First-principles data

compound  space group  method  result
Cl4 Cr1 H1  C2/c, no. 15  HSE06  calculated least direct gap 4.12 eV
C6H3CsN2O6  P-1, no. 2  r2SCAN+rVV10  mean Bader charge (Cs) 0.93 e; mean Bader charge (C) 0.38 e; mean Bader charge (O) -0.77 e; mean Bader charge (N) 0.26 e; mean Bader charge (H) 0.30 e
YPtZn2Ga  Imm2  r2SCAN  states at the Fermi level per eV per atom of its element (Y 4d) 0.75; states at the Fermi level per eV per atom of its element (Pt 5d) 0.27; states at the Fermi level per eV per atom of its element (Zn 3d) 0.013; states at the Fermi level per eV per atom of its element (Ga 4s) 0.053; states at the Fermi level per eV per atom of its element (Ga 4p) 0.59
C15H11N3O6  P-1, no. 2  r2SCAN+rVV10  mean Bader charge (C) 0.37 e; mean Bader charge (H) 0.25 e; mean Bader charge (O) -0.99 e; mean Bader charge (N) -0.78 e
As2 I3 P1 Pb6  C2/m, no. 12  r2SCAN+rVV10  plasma frequency 0.66 eV; rms Fermi velocity 4.22 ×10⁵ m/s; resistivity times mean free path 510 ×10⁻¹⁶ Ω m²; lowest plasma frequency 0.51 eV; highest plasma frequency 0.72 eV; resistivity times mean free path along best axis 441 ×10⁻¹⁶ Ω m²
Rb3 S3 Sc1  C2/m, no. 12  r2SCAN+rVV10  electron mass (at 4° from a) 0.81 m_e; electron mass (at 4° from the normal to the ab plane) 5.7 m_e; electron mass (along b) 11 m_e
CuMoO4  P-1  HSE06  sizes of the largest moments within atomic spheres (Cu) 0.75 μB
Cr3 Li3 O8 Si1  R-3m, no. 166  r2SCAN+U  mean Bader basin volume (Li) 2.9 Å³; mean Bader basin volume (Cr) 7.7 Å³; mean Bader basin volume (Si) 2.5 Å³; mean Bader basin volume (O) 12.7 Å³
Br6 Ca1 Ni1 Rb2  Fm-3m, no. 225  r2SCAN+U+rVV10  mean electron effective mass 12.00 electron masses
Cs3 P2 Pt1  C2/c, no. 15  r2SCAN+rVV10  interband ε2 (3 eV) 3.4; interband ε2 (5 eV) 3.7
Co2 In1 Ti1  Fm-3m, no. 225  r2SCAN  volume 14.0 Å³ per atom
Ag1 Pd1 Ti1  P4/nmm, no. 129  r2SCAN  interband ε2 (0.5 eV) 76; interband ε2 (0.75 eV) 62; interband ε2 (1 eV) 41; interband ε2 (1.25 eV) 35; interband ε2 (1.5 eV) 29; interband ε2 (2 eV) 25